Calculations on Ca₅Bi₃Ti₃Ta₅O₂₈ (P1) with Meep, on r2SCAN with the gap of HSE06 yield an efficiency of a flat lens's zone at 365 nm of 73 %.

With Meep, on r2SCAN with the gap of HSE06, we obtain for CaTaNbO₆ (Pna2₁) an efficiency of a flat lens's zone at 365 nm of 76 %.

With an index that was given by hand, we obtain for ScNbO₄ (I4₁md) (gap: HSE06, wavelength: 365, pitch: 164, height: 292) (remark: with an index that was given by hand) an efficiency of a flat lens's zone at 365 nm of 90 %, a film's refractive index n at 365 nm of 2.60 and a film's extinction coefficient k at 365 nm of 0.00.

With Meep, on r2SCAN with the gap of HSE06, we obtain for zircon-type NbBO₄ an efficiency of a flat lens's zone at 365 nm of 82 %.

With Meep, on r2SCAN with the gap of HSE06, we obtain for TaSbO₄ (Cc) an efficiency of a flat lens's zone at 365 nm of 86 %.

Calculations on Sr₄Ta₂O₉ (P3̄c1) with Meep, on r2SCAN with the gap of HSE06 yield an efficiency of a flat lens's zone at 365 nm of 49 %.

With Meep, on r2SCAN with the gap of HSE06, we obtain for BiNbO₄ (C2/c) an efficiency of a flat lens's zone at 365 nm of 89 %.

Calculations on Li₂Ga₂Nb₂O₉ (P3̄c1) with Meep, on r2SCAN with the gap of HSE06 yield an efficiency of a flat lens's zone at 365 nm of 76 %.